Simulation summary

ScNiZn (space group P-62m) was studied in r²SCAN, where its energy of formation equals -0.4 eV per atom. KUO3 (space group Pm-3m) was studied in HSE, where its theoretical least direct gap equals 3.77 eV.